r²SCAN predicts that monoclinic Al2LaLu5O12 (Cm) has a formation enthalpy of -3.72 eV/atom. MACE-MPA-0 (machine-learned potential) predicts that rhombohedral GaIn6O12Sc (R3) has a formation enthalpy of -1.98 eV/atom. r²SCAN+rVV10 gives rhombohedral GeSeSnTe (R3m) (remark: doubtful: it includes the strain energy of another functional's geometry) a formation enthalpy of -0.23 eV/atom. DFT-LDA gives InGaPAs (Pmc21) a formation enthalpy of -0.27 eV/atom. MACE-MPA-0 (machine-learned potential) predicts that rhombohedral CuGe2InO6 (R3) has a formation enthalpy of -1.52 eV/atom. GGA-PBEsol predicts that PdPt7GeSi7 (P1) has a formation enthalpy of -0.70 eV/atom. MACE-MPA-0 (machine-learned potential) gives monoclinic HfO14SnTi2Y4 (C2/m) a formation enthalpy of -3.35 eV/atom. GGA-PBE gives orthorhombic AsNb2P (Imm2) (remark: doubtful: it includes the strain energy of another functional's geometry) a formation enthalpy of -0.84 eV/atom. PBE+D3(BJ) predicts that a nanosheet of GaIn3SSeTe2 (remark: doubtful: it includes the strain energy of another functional's geometry) has a formation enthalpy of -0.32 eV/atom. SevenNet-l3i5 (machine-learned potential) predicts that trigonal Cs6Cu2OS (P-3m1) has a formation enthalpy of -0.30 eV/atom. MACE-MPA-0 (machine-learned potential) predicts that B27 SiTi has a formation enthalpy of -0.77 eV/atom. Experimentally, SiTi (Pnma) has a formation enthalpy of -39.2 kcal/mol (orthorhombic). GGA-PBE predicts that monoclinic Ge2S5Sb2 (Cm) (remark: doubtful: it includes the strain energy of another functional's geometry) has a formation enthalpy of -0.22 eV/atom. SevenNet-l3i5 (machine-learned potential) gives Sc3InAlN5 (I4mm) a formation enthalpy of -1.27 eV/atom. r²SCAN predicts that Sc2In4O9 (Cm) (remark: doubtful: it includes the strain energy of another functional's geometry) has a formation enthalpy of -2.42 eV/atom. optB86b-vdW predicts that IrPtGeSi (Pmn21) (remark: doubtful: it includes the strain energy of another functional's geometry) has a formation enthalpy of -0.55 eV/atom. GGA-PBEsol gives hexagonal Ag3As2Ca3P (P-62c) a formation enthalpy of -0.81 eV/atom. PET-OMAD-S (machine-learned potential) predicts that orthorhombic Ag2Au3Sr (Cmmm) has a formation enthalpy of -0.36 eV/atom. GGA-PBEsol gives hexagonal N2TaV (P-6) a formation enthalpy of -1.29 eV/atom. LAK predicts that monoclinic Pt2S2Se6SnTi (Cm) (remark: doubtful: it includes the strain energy of another functional's geometry) has a formation enthalpy of -0.58 eV/atom. GGA-PBE gives trigonal MgO3Zn2 (P3m1) a formation enthalpy of -1.81 eV/atom. r²SCAN gives orthorhombic CdTe2Zn (Pmn21) a formation enthalpy of -0.55 eV/atom. r²SCAN gives orthorhombic Hf3O8Si (Cmmm) (remark: doubtful: it includes the strain energy of another functional's geometry) a formation enthalpy of -3.54 eV/atom. GGA-PBE predicts that monoclinic Ge2Pd3PtSi2 (Pm) (remark: doubtful: it includes the strain energy of another functional's geometry) has a formation enthalpy of -0.50 eV/atom. optB88-vdW gives Zn2Al3 (Immm) (remark: doubtful: it includes the strain energy of another functional's geometry) a formation enthalpy of 0.05 eV/atom. r²SCAN gives Sb4Se3Te3 (C2/m) (remark: doubtful: it includes the strain energy of another functional's geometry) a formation enthalpy of -0.18 eV/atom. PET-OMat-S+D3(BJ) (machine-learned potential) predicts that monoclinic Al2In3N5 (Cm) has a formation enthalpy of -0.59 eV/atom. PBE+D3(BJ) gives a nanosheet of monoclinic SSe3SnZr (Cm) (1 ML) a formation enthalpy of -0.75 eV/atom. PBE+D3 gives monoclinic Al3Ga3InP7 (Cm) (remark: doubtful: it includes the strain energy of another functional's geometry) a formation enthalpy of -0.51 eV/atom. SevenNet-0 (machine-learned potential) gives LaB2C2 (P4/mbm) a formation enthalpy of -0.52 eV/atom. PET-OMat-S (machine-learned potential) gives hexagonal Cu2InSb (P-6m2) a formation enthalpy of 0.00 eV/atom. GGA-PBEsol predicts that HfSiO4 (P21/c) has a formation enthalpy of -2.99 eV/atom. Experimentally, HfSiO4 (hafnon (zircon structure), I41/amd) has a formation enthalpy of -2050.6 kJ/mol (298 K, drop solution calorimetry). GGA-PBE predicts that Na3Pb2 (C2/m) has a formation enthalpy of -0.13 eV/atom.